## isolated Ti adatom on Au(111) under 3% biaxial compressive strain
transition-state theory on RPBE with r²SCAN+rVV10's prefactor results
remark: not checked against measurements; the search for paths was incomplete; a lower site may have been missed; the adatom is metastable, as it's lower once it enters or rearranges the surface; the prefactor is assumed, and may be tenfold off
exchange frequency per pathway with a surface atom at 25 °C: 2.5e+09 s⁻¹
exchange frequency per pathway with a surface atom at 100 °C: 1e+10 s⁻¹
exchange frequency per pathway with a surface atom at 250 °C: 5.1e+10 s⁻¹
exchange frequency per pathway with a surface atom at 400 °C: 1.2e+11 s⁻¹

## single W adatom on the Al(111) surface alloy with 25 at.% Mg in the outermost layer
transition-state theory on RPBE results
remark: not checked against measurements; the adatom is metastable, as it's lower once it enters or rearranges the surface; functionals disagree on its spin; the added element's arrangement is assumed; the prefactor is assumed, and may be tenfold off
exchange frequency per pathway with a surface atom at 25 °C: 2.3e+10 s⁻¹
exchange frequency per pathway with a surface atom at 100 °C: 8.8e+10 s⁻¹
exchange frequency per pathway with a surface atom at 250 °C: 4.5e+11 s⁻¹

## Ag/Ag(110), single adatom
transition-state theory on r²SCAN+rVV10 results
remark: this method missed its lab check on barriers; the prefactor is assumed, and may be tenfold off
exchange frequency per pathway with a surface atom at 25 °C: 1.7e+07 s⁻¹
exchange frequency per pathway with a surface atom at 100 °C: 1.7e+08 s⁻¹
exchange frequency per pathway with a surface atom at 250 °C: 2.4e+09 s⁻¹
exchange frequency per pathway with a surface atom at 400 °C: 1e+10 s⁻¹

## Nb adatom on Pd(100)
transition-state theory on RPBE with PBEsol's prefactor results
remark: the same calculation in r2SCAN+rVV10 missed its lab check on barriers; the adatom is metastable, as it's lower once it enters or rearranges the surface; the program warned about an electronic state; the slab's magnetism may be an artefact; the prefactor is assumed, and may be tenfold off
exchange frequency per pathway with a surface atom at 25 °C: 7.3e+09 s⁻¹
exchange frequency per pathway with a surface atom at 100 °C: 2.6e+10 s⁻¹
exchange frequency per pathway with a surface atom at 250 °C: 1.1e+11 s⁻¹

## single Co adatom on the Cu(111) surface alloy with 25 at.% Pb in the outermost layer
transition-state theory on RPBE with r²SCAN+rVV10's prefactor results
remark: not checked against measurements; the added element's arrangement is assumed; the prefactor is assumed, and may be tenfold off
exchange frequency per pathway with a surface atom at 25 °C: 0.0073 s⁻¹
exchange frequency per pathway with a surface atom at 100 °C: 6.3 s⁻¹
exchange frequency per pathway with a surface atom at 250 °C: 14000 s⁻¹
exchange frequency per pathway with a surface atom at 400 °C: 990000 s⁻¹

## Mn adatom on Pt(100)
transition-state theory on r²SCAN+rVV10 results
remark: this method missed its lab check on barriers; the prefactor is assumed, and may be tenfold off
exchange frequency per pathway with a surface atom at 25 °C: 0.53 s⁻¹
exchange frequency per pathway with a surface atom at 100 °C: 200 s⁻¹
exchange frequency per pathway with a surface atom at 250 °C: 180000 s⁻¹
exchange frequency per pathway with a surface atom at 400 °C: 7.8e+06 s⁻¹

## a single Zn adatom on Mo(211)
transition-state theory on RPBE with r²SCAN+rVV10's prefactor results
remark: the same calculation in r2SCAN+rVV10 missed its lab check on barriers; the prefactor is assumed, and may be tenfold off
exchange frequency per pathway with a surface atom at 25 °C: 1.3e-13 s⁻¹
exchange frequency per pathway with a surface atom at 100 °C: 1.6e-08 s⁻¹
exchange frequency per pathway with a surface atom at 250 °C: 0.0097 s⁻¹
exchange frequency per pathway with a surface atom at 400 °C: 16 s⁻¹

## a single Co adatom on Ta(110) with Ag in a quarter of its top layer
transition-state theory on PBEsol with r²SCAN+rVV10's prefactor results
remark: not checked against measurements; functionals disagree on its spin; the added element's arrangement is assumed; the prefactor is assumed, and may be tenfold off
exchange frequency per pathway with a surface atom at 25 °C: 0.059 s⁻¹
exchange frequency per pathway with a surface atom at 100 °C: 33 s⁻¹
exchange frequency per pathway with a surface atom at 250 °C: 46000 s⁻¹
exchange frequency per pathway with a surface atom at 400 °C: 2.5e+06 s⁻¹